Calculated properties

We ran LDA on PBEsol geometries on atomic site-swapping disorder in Al1 Sc1 [Pm-3m, cubic] (degree of long-range order 0.75 on a scale from 0 (random) to 1 (ordered), ferromagnetic initial guess) (remark: relaxed without spin) and found that its mean size of an atom's magnetic moment is 0.00 μB and its largest size of an atom's magnetic moment is 0.00 μB.